* trigonal Rb5Na2Er3(IO3)F15 (P3m1, No. 156), gap: G0W0: the Bethe-Salpeter equation (on r2SCAN's bands) BSE-calculated electron–hole binding energy of the lowest-lying spin-singlet exciton 2.223 eV, energy of the first bright exciton relative to the lowest singlet exciton 0.000 meV, energy of the first non-dark singlet exciton relative to the lowest singlet 0.000 meV, total oscillator strength per unit volume of the lowest-energy bright exciton 0.51 per nm³, oscillator strength of the first bright exciton along its strongest polarization direction 0.8 per nm³, ΔE_ST 1075.2 meV
* trigonal LiY6Al3Se14 (P3, No. 143): the Bethe-Salpeter equation (on r2SCAN's bands) BSE-calculated electron–hole binding energy of the lowest-lying spin-singlet exciton 0.170 eV, energy of the first non-dark singlet exciton relative to the lowest singlet 0.000 meV
* monoclinic Ba2NdAlO5 (P21, No. 4): the Bethe-Salpeter equation (on r2SCAN's bands) BSE-calculated electron–hole binding energy of the lowest-lying spin-singlet exciton 0.725 eV, ΔE_ST 68.2 meV, oscillator strength of the first bright exciton along its strongest polarization direction 0.4 per nm³, total oscillator strength per unit volume of the lowest-energy bright exciton 0.14 per nm³, energy of the first non-dark singlet exciton relative to the lowest singlet 0.000 meV, energy of the first bright exciton relative to the lowest singlet exciton 145 meV
* rhombohedral K2BaMo2O8 (R-3m, No. 166), gap: G0W0: the Bethe-Salpeter equation (on r2SCAN's bands) BSE-calculated electron–hole binding energy of the lowest-lying spin-singlet exciton 2.676 eV, energy of the first bright exciton relative to the lowest singlet exciton 282 meV, energy of the first non-dark singlet exciton relative to the lowest singlet 282 meV, total oscillator strength per unit volume of the lowest-energy bright exciton 0.48 per nm³, oscillator strength of the first bright exciton along its strongest polarization direction 0.7 per nm³, ΔE_ST 466.7 meV
* BPH4 (Amm2): the Bethe-Salpeter equation (on r2SCAN's bands) BSE-calculated electron–hole binding energy of the lowest-lying spin-singlet exciton 1.083 eV, energy of the first bright exciton relative to the lowest singlet exciton 0.000 meV, energy of the first non-dark singlet exciton relative to the lowest singlet 0.000 meV, total oscillator strength per unit volume of the lowest-energy bright exciton 11.73 per nm³, oscillator strength of the first bright exciton along its strongest polarization direction 35.2 per nm³, ΔE_ST 303.9 meV
* triclinic SbAs9Cl26 (P-1, No. 2): the Bethe-Salpeter equation (on r2SCAN's bands) BSE-calculated electron–hole binding energy of the lowest-lying spin-singlet exciton 1.062 eV, ΔE_ST 1263.8 meV, energy of the first non-dark singlet exciton relative to the lowest singlet 439 meV, energy of the first bright exciton relative to the lowest singlet exciton 751 meV
* orthorhombic Ca3Zr2O7 (Cmcm, No. 63): the Bethe-Salpeter equation (on r2SCAN's bands) BSE-calculated electron–hole binding energy of the lowest-lying spin-singlet exciton 0.472 eV, ΔE_ST 19.9 meV, energy of the first non-dark singlet exciton relative to the lowest singlet 0.000 meV, energy of the first bright exciton relative to the lowest singlet exciton 250 meV
* calcite-type ScBO3, gap: G0W0: the Bethe-Salpeter equation (on r2SCAN's bands) BSE-calculated electron–hole binding energy of the lowest-lying spin-singlet exciton 1.048 eV, energy of the first bright exciton relative to the lowest singlet exciton 0.000 meV, energy of the first non-dark singlet exciton relative to the lowest singlet 0.000 meV, total oscillator strength per unit volume of the lowest-energy bright exciton 0.62 per nm³, oscillator strength of the first bright exciton along its strongest polarization direction 1.8 per nm³, ΔE_ST 57.7 meV
* GaAlH4SeSBrCl5 (P1), gap: G0W0: the Bethe-Salpeter equation (on r2SCAN's bands) BSE-calculated electron–hole binding energy of the lowest-lying spin-singlet exciton 1.376 eV, energy of the first bright exciton relative to the lowest singlet exciton 0.000 meV, energy of the first non-dark singlet exciton relative to the lowest singlet 0.000 meV, total oscillator strength per unit volume of the lowest-energy bright exciton 0.17 per nm³, oscillator strength of the first bright exciton along its strongest polarization direction 0.5 per nm³, ΔE_ST 472.7 meV
* Y4CoSc3W4O24 (Cc): the Bethe-Salpeter equation (on r2SCAN's bands) BSE-calculated electron–hole binding energy of the lowest-lying spin-singlet exciton 1.816 eV, ΔE_ST 647.3 meV
* Cs4Fe3AuAl3H18 (P2/m): the Bethe-Salpeter equation (on r2SCAN's bands) BSE-calculated electron–hole binding energy of the lowest-lying spin-singlet exciton 1.365 eV, ΔE_ST 436.8 meV, energy of the first non-dark singlet exciton relative to the lowest singlet 888 meV
* monoclinic Rb6PdGe4Cl24 (Cm, No. 8): the Bethe-Salpeter equation (on r2SCAN's bands) BSE-calculated electron–hole binding energy of the lowest-lying spin-singlet exciton 2.153 eV, ΔE_ST 552.2 meV, energy of the first non-dark singlet exciton relative to the lowest singlet 1970 meV
* NaBH4 (P42/nmc): the Bethe-Salpeter equation (on r2SCAN's bands) BSE-calculated electron–hole binding energy of the lowest-lying spin-singlet exciton 1.339 eV, energy of the first bright exciton relative to the lowest singlet exciton 265 meV, energy of the first non-dark singlet exciton relative to the lowest singlet 265 meV, total oscillator strength per unit volume of the lowest-energy bright exciton 10.69 per nm³, oscillator strength of the first bright exciton along its strongest polarization direction 16.0 per nm³, ΔE_ST 422.8 meV
* SbAsO4 (C2/c): the Bethe-Salpeter equation (on r2SCAN's bands) BSE-calculated electron–hole binding energy of the lowest-lying spin-singlet exciton 0.309 eV, energy of the first bright exciton relative to the lowest singlet exciton 91 meV, energy of the first non-dark singlet exciton relative to the lowest singlet 91 meV, total oscillator strength per unit volume of the lowest-energy bright exciton 0.18 per nm³, oscillator strength of the first bright exciton along its strongest polarization direction 0.5 per nm³
* KAcS2 (R-3m): the Bethe-Salpeter equation (on r2SCAN's bands) BSE-calculated electron–hole binding energy of the lowest-lying spin-singlet exciton 0.503 eV, energy of the first bright exciton relative to the lowest singlet exciton 70 meV, energy of the first non-dark singlet exciton relative to the lowest singlet 70 meV, total oscillator strength per unit volume of the lowest-energy bright exciton 3.80 per nm³, oscillator strength of the first bright exciton along its strongest polarization direction 5.7 per nm³, ΔE_ST 135.1 meV
* BaPb2F6 (Immm): the Bethe-Salpeter equation (on r2SCAN's bands) BSE-calculated electron–hole binding energy of the lowest-lying spin-singlet exciton 1.215 eV, energy of the first bright exciton relative to the lowest singlet exciton 113 meV, energy of the first non-dark singlet exciton relative to the lowest singlet 113 meV, total oscillator strength per unit volume of the lowest-energy bright exciton 4.72 per nm³, oscillator strength of the first bright exciton along its strongest polarization direction 14.2 per nm³, ΔE_ST 525.9 meV
* pyrochlore Sc2Si2O7, gap: G0W0: the Bethe-Salpeter equation (on r2SCAN's bands) BSE-calculated electron–hole binding energy of the lowest-lying spin-singlet exciton 0.988 eV, energy of the first bright exciton relative to the lowest singlet exciton 154 meV, energy of the first non-dark singlet exciton relative to the lowest singlet 154 meV, total oscillator strength per unit volume of the lowest-energy bright exciton 0.31 per nm³, oscillator strength of the first bright exciton along its strongest polarization direction 0.3 per nm³, ΔE_ST 23.7 meV
* orthorhombic TlPO3 (Pnma, No. 62), gap: G0W0: the Bethe-Salpeter equation (on r2SCAN's bands) BSE-calculated electron–hole binding energy of the lowest-lying spin-singlet exciton 0.753 eV, energy of the first bright exciton relative to the lowest singlet exciton 0.000 meV, energy of the first non-dark singlet exciton relative to the lowest singlet 0.000 meV, total oscillator strength per unit volume of the lowest-energy bright exciton 6.10 per nm³, oscillator strength of the first bright exciton along its strongest polarization direction 18.3 per nm³, ΔE_ST 768.5 meV
* orthorhombic BaGe2PN5 (P212121, No. 19), gap: HSE06: the Bethe-Salpeter equation (on r2SCAN's bands) BSE-calculated electron–hole binding energy of the lowest-lying spin-singlet exciton 0.209 eV, energy of the first non-dark singlet exciton relative to the lowest singlet 209 meV
* cubic CsRbGeCl6 (F-43m, No. 216): the Bethe-Salpeter equation (on r2SCAN's bands) BSE-calculated electron–hole binding energy of the lowest-lying spin-singlet exciton 1.281 eV, energy of the first bright exciton relative to the lowest singlet exciton 589 meV, energy of the first non-dark singlet exciton relative to the lowest singlet 589 meV, total oscillator strength per unit volume of the lowest-energy bright exciton 0.67 per nm³, oscillator strength of the first bright exciton along its strongest polarization direction 0.7 per nm³, ΔE_ST 234.2 meV
* rhombohedral K2Cu3S2F (R-3m, No. 166): the Bethe-Salpeter equation (on r2SCAN's bands) BSE-calculated electron–hole binding energy of the lowest-lying spin-singlet exciton 0.343 eV, energy of the first bright exciton relative to the lowest singlet exciton 0.000 meV, energy of the first non-dark singlet exciton relative to the lowest singlet 0.000 meV, total oscillator strength per unit volume of the lowest-energy bright exciton 2.23 per nm³, oscillator strength of the first bright exciton along its strongest polarization direction 3.3 per nm³, ΔE_ST 25.6 meV
* orthorhombic BaV2O6 (Pbam, No. 55): the Bethe-Salpeter equation (on r2SCAN's bands) BSE-calculated electron–hole binding energy of the lowest-lying spin-singlet exciton 0.872 eV, energy of the first bright exciton relative to the lowest singlet exciton 393 meV, energy of the first non-dark singlet exciton relative to the lowest singlet 71 meV, total oscillator strength per unit volume of the lowest-energy bright exciton 1.01 per nm³, oscillator strength of the first bright exciton along its strongest polarization direction 3.0 per nm³, ΔE_ST 46.9 meV
* CuC2H6SeCl (P21/c): the Bethe-Salpeter equation (on r2SCAN's bands) BSE-calculated electron–hole binding energy of the lowest-lying spin-singlet exciton 1.282 eV, ΔE_ST 166.5 meV, oscillator strength of the first bright exciton along its strongest polarization direction 2.2 per nm³, total oscillator strength per unit volume of the lowest-energy bright exciton 0.72 per nm³, energy of the first non-dark singlet exciton relative to the lowest singlet 17 meV, energy of the first bright exciton relative to the lowest singlet exciton 374 meV
* monoclinic Hf2TiO6 (P21/c, No. 14): the Bethe-Salpeter equation (on r2SCAN's bands) BSE-calculated electron–hole binding energy of the lowest-lying spin-singlet exciton 0.842 eV, energy of the first bright exciton relative to the lowest singlet exciton 30 meV, energy of the first non-dark singlet exciton relative to the lowest singlet 30 meV, total oscillator strength per unit volume of the lowest-energy bright exciton 0.12 per nm³, oscillator strength of the first bright exciton along its strongest polarization direction 0.3 per nm³, ΔE_ST 48.2 meV